DFT results

AlH3(N(CH3)3) adsorbed on Al/Ni-terminated NiAl(110) precovered with 8.5 CO per nm², in-plane cell area 0.94 nm² by rev-vdW-DF2 -> adsorbate net charge from Bader charge analysis 0.13 e, work-function difference between the surface with and without the adsorbate -2.08 eV, top harmonic vibrational frequency of the adsorbed species 3084 cm^-1
wurtzite AlN (P63mc), Al on N's site, charge +3, spin 1/2, about C1 symmetry, nucleus: Al with 3 N at 1.79 to 1.94 Å and 1 Al at 2.31 Å, 2.31 Å from the atom with the most spin by HSE06 (remark: this charge is never the stable one) -> quadrupole coupling constant C_Q(²⁷Al) -19.1 MHz, nuclear quadrupole coupling asymmetry η 0.86, Voronoi spin population of the atom 0.181 electrons, s contribution to the site's PAW-sphere spin magnetisation 0.013 electrons, p-projected spin magnetization within the atom's PAW sphere 0.054 electrons, d-projected spin magnetization within the atom's PAW sphere 0.015 electrons
amorphous InGaZnO4 of low density (5.24 g/cm³), O atom (bonded to 2 In, 1 Ga and 1 Zn; 2.61 Å from the defect) at interstitial H (charge -1; as H on metal; nearest metals In at 1.8 Å, Zn at 2.7 Å, Zn at 2.7 Å, Ga at 2.9 Å and Ga at 3.3 Å) by HSE06 on r2SCAN geometries (remark: such values missed their lab check; a learned potential made the glass; usually not the lowest form at this charge; the sign means little, as η is near 1) -> ¹⁷O QCC (C_Q) 2.62 MHz
α-cristobalite SiO2(101) with 4.9 single silanols per nm², C atom (bonded to 3 H and C; 1.4 Å above the adsorbate-free surface's top heavy atom; one of 2 alike) of intact adsorbed InEt3, coverage 0.61 per nm² by PBEsol ΔSCF on r2SCAN+rVV10 geometries (remark: its lab check passed, but had no case like this) -> binding energy E_b of the carbon 1s level with respect to the vacuum level of the surface without adsorbates (calibrated to one measured line) 289.35 eV
Mo (Im-3m), fluorine interstitial defect (F_{i}), lowest-energy site, F coordinated by 4 Mo by r²SCAN -> q_Bader(F) -0.82 e, volume of the F atom's Bader basin 7.3 Å^3
adsorbed CO on W(110) by RPBE//rev-vdW-DF2 (remark: the same calculation in rev-vdW-DF2 missed its lab check) -> adsorption energy E_ads (negative = bound) -1.52 eV, reaction energy to form it from the gases CH4, H2O and H2 1.20 eV
the reaction CHNH* → HCN* + H* on Si/Ti-terminated Ti5Si3(0001) by r2SCAN+rVV10//rev-vdW-DF2 (remark: the same calculation in rev-vdW-DF2 missed its lab check; run without spin, with rev-vdW-DF2's change with spin added; the program warned about an electronic state) -> activation barrier relative to the adsorbed reactant 0.79 eV
a-Si3N4 with an areal density of 4.3 per nm² for NH2 and 4.3 per nm² for NH, reaction N-H* + HfCp2Cl2 → N-Hf(C5H5)2Cl* + HCl (HfCp2Cl2 = dichlorobis(cyclopentadienyl)hafnium), A = 1.16 nm², P = 10 Pa by transition-state theory on rev-vdW-DF2//r2SCAN+rVV10 (remark: not checked against measurements; its edge-sharing tetrahedra may be unusually reactive; one patch of a glass that a learned potential made; the adsorbed by-product has given its proton to another atom; the slab has a lower form) -> Arrhenius activation energy for product desorption into the gas phase at 250 °C 1.11 eV, log10 of the first-order rate constant for desorption of the gaseous product in s⁻¹ at 250 °C 5.9
Ru(0001)-(2×2) with 0.25 ML of O in hcp sites, C atom (bonded to N and 2 C; 2.1 Å above the adsorbate-free surface's top heavy atom) of intact adsorbed benzotriazole, adsorption density 0.99 nm⁻² by r2SCAN+rVV10 -> interatomic distance between bonded C and N atoms 1.36 Å, minimum C–C bond length 1.39 Å, length of the longest carbon–carbon bond 1.41 Å
HNEtMe adsorbed on Si(100)-(2×1), with one OH and one H on each dimer, and every OH on the same side of the row, coverage 0.85 per nm², intact by r2SCAN+rVV10 -> deformation energy of the surface 0.25 eV, molecular deformation energy on adsorption 0.01 eV, adsorbate-surface interaction energy E_int at the adsorbed geometry -1.16 eV, E_ads,nl (nonlocal dispersion part of the adsorption energy) -0.23 eV
amorphous Al2O3 with 7.2 OH/nm², reaction O-H* + B2H6 → O-B2H5* + H2, A = 1.11 nm² per cell by HSE06-D3(BJ)//r2SCAN+rVV10 (remark: not checked against measurements; one patch of a glass that a learned potential made; the slab has a lower form) -> ΔE_rxn (separated reactants → separated products, surface annealed) -0.75 eV
amorphous HfO2 with 6.7 OH/nm², reaction O-H* + HfCp2Me2 → O-Hf(C5H5)Me2* + CpH (HfCp2Me2 = bis(cyclopentadienyl)dimethylhafnium) at a full inhibitor layer of acetic acid (bound by AcOH + OH* → C2H3O2* + H2O; 6.7 per nm²), less one molecule per cell,, A = 1.19 nm² per cell by rev-vdW-DF2//r2SCAN+rVV10 (remark: not checked against measurements; a surface atom is drawn up, over an unknown barrier; one patch of a glass that a learned potential made) -> adsorbed-product state energy with respect to the isolated reactants -0.42 eV, reaction energy between isolated reactants and isolated products -0.11 eV
the reaction AlF2I* → AlF2* + I* on Al-terminated γ-TiAl(110) by optB88-vdW//rev-vdW-DF2 (remark: this method puts whole depositions too far uphill) -> reaction energy with each species adsorbed separately 0.29 eV
pseudomorphic Re on bare cubic TaN(100) by PBEsol (remark: the same calculation in r2SCAN+rVV10 missed its lab check on wetting; a layer relaxed to another structure in this method; includes a change of the substrate itself; a form with a torn or sheared substrate is lower; a soft, vacancy-free slab, unlike the real crystal; the slab's layers can slide, which moves energies by 0.2 eV) -> formation energy per atom of monolayer 3 relative to the unstrained bulk metal 0.21 eV
gaseous Si(tBu)Cl2, name: (tert-butyl)dichlorosilicon by binary-encounter-Bethe (BEB) theory on Hartree-Fock orbitals with an ωB97M-V threshold (remark: not checked against measurements) -> total EI cross section (8 eV) 0.00529 Å², total EI cross section (10 eV) 0.297 Å², total EI cross section (12 eV) 0.606 Å², total EI cross section (15 eV) 2.18 Å², total EI cross section (20 eV) 6.63 Å², total EI cross section (30 eV) 13.1 Å²
gas-phase reaction MoCl5 + cyclo[NHSiH2NHSiH2] → Mo(NHSiH2NHSiH2Cl)Cl4, second reactant: a molecular model of a silazane ring of two Si; surface modeled: silicon nitride by r2SCAN-D4//ωB97X-D3(BJ) (remark: not checked against measurements; a structure keeps a stray imaginary mode) -> ΔH_r(T = 298 K) -158.9 kJ mol⁻¹
reaction Co(iPr-dad)2(g) + 37/2 AlH(CH3)2(g) → CoAl(s) + 35/2 AlH2(CH3)(g) + 21/2 CH3CCH(g) + 4 HCN(g) + 14 H2(g), iPr-dad: 1,4-diisopropyl-1,4-diazabutadiene by rev-vdW-DF2 (remark: this method missed its lab check, putting depositions too far uphill) -> electronic reaction energy ΔE_r 40.96 eV, reaction Gibbs energy at 200 °C with all gaseous species at partial pressures of 1 bar 19.01 eV, reaction Gibbs energy at 300 °C with all gaseous species at partial pressures of 1 bar 15.45 eV, reaction Gibbs energy at 400 °C with all gaseous species at partial pressures of 1 bar 11.93 eV